Computed values

* hydroxylated α-cristobalite SiO2(101) (single silanols, 4.9 OH/nm²), band of the symmetric C-H stretch of CH3 bonded to O (3 modes per cell) at the reacting site after the step Hf-O-H* + Ti(OMe)4 → Hf-O-Ti(OMe)3* + MeOH (earlier: HfCl4 binds at O-H and loses Cl as HCl, then H2O replaces the grafted group's Cl with OH, releasing HCl (three times)), simulation cell of 1.6 nm²: DFT-PBEsol (remark: not checked against measurements; the product may have lower forms; rough, from few k-points) infrared intensity (per cell, summed over both in-plane directions) 120 km/mol
* bond-breaking step CH3CH2OH* → CH2CH2OH* + hydrogen adatom on iridium (111) with a preadsorbed PF3 density of 2.9 nm⁻², A = 1.03 nm²: RPBE//rev-vdW-DF2 (remark: any barrier to entering the layer is left out) energy of the transition state relative to the gas-phase reactant 1.04 eV
* reconstructed hydroxylated tetragonal SrTiO3(001) with SrO termination, μ2-OH bridging two Sr plus lattice OH, after substitution of 3.3 OH/nm² by Cl, removal of one surface atom as SrCl2(g), cell area 1.21 nm²: RPBE//r²SCAN+rVV10 (remark: not checked against measurements; an upper bound) removal energy (at the easiest site found, with any ligands taken from the surface) 2.54 eV
* LaAl2 in Fd-3m, cubic, lanthanum atoms randomly occupying aluminum lattice sites, 5.9 defects per 100 lattice sites, i.e. 9% of the Al sublattice, static lattice, directionally averaged: PBEsol + Kubo-Greenwood (remark: from only two cells) residual resistivity 130 μΩ cm, residual resistivity per defect concentration 22 μΩ cm per % of sites
* bare Cu(111), O atom (bonded to C and Si; one of 2 alike) of intact adsorbed Si(OMe)4, coverage 1.14 per nm²: r²SCAN ΔSCF on r²SCAN+rVV10 geometries (remark: not checked against measurements; the hole is probably overscreened in this small cell) core-level O 1s binding-energy shift (relative to O bonded to C and Si in gaseous Si(OMe)4, after adding the adsorbate-free surface's work function) 0.02 eV, final-state (screening) part of the O 1s shift (relative to O bonded to C and Si in gaseous Si(OMe)4, after adding the adsorbate-free surface's work function) -1.48 eV
* adsorbate-free wurtzite-structure ZnO(10-10), ordered monolayer of the carboxylic acid C13H10O2 (R-COOH → RCOO* + H*, R = biphenyl-4-yl, H* on a surface anion), 2.98 molecules per square nanometre, with 1 in the computational cell: optB88-vdW on rev-vdW-DF2 geometries (remark: not checked against measurements) reaction energy per molecule (from the uncoated surface and the gas, negative if favourable) -3.38 eV
* silicon nitride Si-N scission by OH⁻ with N(CH3)4⁺ (aqueous, cluster model Si(OH)3-NHSi(OH)3), 1 M pre-complexed etchant, +3 explicit H2O, associative route: LC-ωPBE-D3(BJ)/SMD//B3LYP-D4 (remark: this method missed its lab check; the change with temperature is unreliable; ωB97M-V's Si-N barriers are far below those from measured etch rates) log10 of the Eyring rate per bond in s⁻¹ (80 °C, 1 mol/L of preassociated etchant) 4.6
* GaSb (F-43m) with Si on 1.56% of the Ga sites (2.7×10²⁰ cm⁻³), periodic array of neutral dopants, at the undoped r2SCAN+rVV10 lattice, no spin-orbit coupling: DFT-r2SCAN (remark: not checked against measurements) Fermi level above the conduction band edge (undoped host with as many electrons in rigid bands) 0.424 eV, density of states at the Fermi level (undoped host with as many electrons in rigid bands) 1.9e+21 per eV per cm³
* parallel-plate capacitor of wurtzite-type AlN(0001) with both Pt(111) plates grounded, 8 cation planes thick, fcc Pt strained to fit the film, abrupt single-domain model, with 1/3 N added for each outermost cation at its top interface, polarized away from the top interface, planes counted from the interface that the polarization points away from: r²SCAN+rVV10 (remark: not checked against measurements; an electrode reconstructed) out-of-plane polar cation-anion offset in cation plane 7 0.60 Å, out-of-plane polar cation-anion offset in cation plane 8 0.64 Å
* bare Mo(110), band of the scissor of CH2 bonded to C and Ru (mixed with the C-C stretch of CH2 bonded to C and Ru; 2 modes per cell) at the reacting site after the step Ru(dmbd)(CO)3 → Ru(dmbd)(CO)2* + CO* (dmbd = 2,3-dimethylbutadiene), 1.1 nm² cell: r²SCAN+rVV10 (remark: the product may have lower forms) share of the named motion in the band 68 %
* adsorbate-free Ru (0001) facet, C atom (bonded to H and 2 N, and to Ru of the surface; one of 2 alike) of intact adsorbed 1,2,4-triazole, adsorbate coverage of 0.99 per nm²: r²SCAN ΔSCF on r²SCAN+rVV10 geometries (remark: not checked against measurements) core-level C 1s binding-energy shift (relative to C bonded to H and 2 N in gaseous triazole, a mean over 2 such atoms, after adding the adsorbate-free surface's work function) -1.62 eV, initial-state part of the C 1s shift (relative to C bonded to H and 2 N in gaseous triazole, a mean over 2 such atoms, after adding the adsorbate-free surface's work function) 1.98 eV, final-state (screening) part of the C 1s shift (relative to C bonded to H and 2 N in gaseous triazole, a mean over 2 such atoms, after adding the adsorbate-free surface's work function) -3.60 eV
* zircon-type hafnium silicate, interstitial N atom (N_i): G0W0 from r²SCAN + r²SCAN relaxation energies (remark: a lower state may be missing; the host's gap may be too narrow; not converged with the cell's size; not checked against measurements) transition level above valence band (0/-1) 3.39 eV
* Ge on Si's site near the interface of pseudomorphic Si0.75Ge0.25 on Si(001), depth 0.7 Å in Si (interface 1), site coordinated by 4 Si: DFT-HSE06 (remark: one site in one model; shallow levels aren't counted) stable charge across the gap of Si0.75Ge0.25 0.00 e
* the reaction CH3N(CH3)CH2CH(O)N(CH3)CH3* → CH3N(CH3)CH2CHN(CH3)CH3* + O* on Co(0001): harmonic transition-state theory on rev-vdW-DF2 (remark: this method missed its lab check on barriers) log10 of the forward rate constant in s⁻¹ (200 °C) 7.6, log10 of the forward rate constant in s⁻¹ (300 °C) 8.7, log10 of the forward rate constant in s⁻¹ (400 °C) 9.4, log10 of the backward rate constant in s⁻¹ (300 °C, per site at unit coverages) 6.0
* C-type yttrium oxide, Sb substituting for Y (SbY), 6-fold O-coordinated Y site, mean distance 2.28 Å, total magnetic moment 0 μB for q = -2 and 1 μB for q = -3: DFT-HSE06 (remark: it has rearranged away from the named sites; one charge is never the lowest (negative U); one vibration describes it poorly; from an extrapolated curve; such values missed their lab check) Huang Rhys factor (charge -3, from the geometry of charge -2) 89
* exit-channel complex of the protolysis RuHCl3(g) + H2(g) → RuH2Cl2(g) + HCl(g), spin multiplicity 1: ωB97M-V//ωB97X-D3(BJ) (remark: not checked against measurements; a ground state's spin is unsure) enthalpy at 298 K relative to the separated reactants -3.0 kJ/mol
* entrance-channel complex for gas-phase formation of CH3Si(CH3)2GeH3 from SiH(CH3)3 and GeH2 by insertion, spin multiplicity 1: PW6B95-D3(BJ)//ωB97X-D3(BJ) (remark: not checked against measurements) enthalpy at 298 K relative to the separated reactants -58.8 kJ/mol
* pristine (110) surface of rutile GeO2, ordered monolayer of the carboxylic acid C11H5F17O2 (R-COOH → RCOO* + H*, R = 1H,1H,2H,2H-perfluorodecyl, H* on a surface anion), 2.24 molecules per square nanometre, with 2 in the computational cell: rev-vdW-DF2 (remark: this kind of calculation missed its lab check; sensitive to the slab's thickness; such changes were mostly too negative) change in work function on coating (the step in the vacuum level, with no band bending) -1.80 eV
* the reaction CHCHNH* → CHCHN* + H* on Co/Si-terminated CoSi2(110): r²SCAN+rVV10//rev-vdW-DF2 (remark: not checked against measurements) reaction energy (each species adsorbed separately) 0.31 eV
* AlN(10-10), with one NH2 on each top Al and one H on each top N, band of the rock of CH3 bonded to N (mixed with the rock of CH3 bonded to C; the lower in wavenumber of 2 such; 4 modes per cell) at the reacting site after the step N-H* + Hf(NEtMe)4 → N-Hf(NEtMe)3* + HNEtMe, 0.9 nm² cell: DFT-PBEsol (remark: not checked against measurements; the product may have lower forms) infrared intensity (per cell, field normal to the surface) 1.1 km/mol
* titanium silicon carbide in P63/mmc, hexagonal, Pt_i migration: RPBE on r²SCAN geometries (remark: not checked against measurements) migration barrier (within the (001) plane) 0.19 eV, solution energy at the highest saddle (against bulk Pt) 0.22 eV
* bare Al(111), band of the Al-Cl stretch of Cl bonded to Al (one mode per cell) at the reacting site before the step MoCl4* → MoCl3* + Cl* (earlier: MoCl5 dissociates at its bond to Cl), 1.1 nm² cell: r²SCAN+rVV10 (remark: such values missed their lab check in r2SCAN+rVV10) harmonic wavenumber 436 cm-1
* amorphous In-Ga-Zn oxide (In:Ga:Zn = 2:1:3), O atom (bonded to 1 In, 1 Ga and 2 Zn; to 1 In, 1 Ga and 1 Zn without the defect; 3.83 Å from the defect) at an O vacancy (charge +2; the missing O was bonded to 2 Ga and 1 Zn; nearest metals Ga at 1.4 Å, Zn at 2.2 Å, Ga at 2.5 Å, Zn at 2.7 Å and Zn at 2.8 Å): LAK on r²SCAN geometries (remark: such values missed their lab check; a learned potential made the glass; includes a lasting rearrangement of the glass; the sign means little, as η is near 1) quadrupole coupling C_Q of ¹⁷O 2.96 MHz
* titanium in P63/mmc, hexagonal, interstitial Zn atom (Zn_i): PBEsol on r²SCAN geometries (remark: not checked against measurements; it pushes an atom of Ti off its site) solution energy (against bulk Zn) 1.88 eV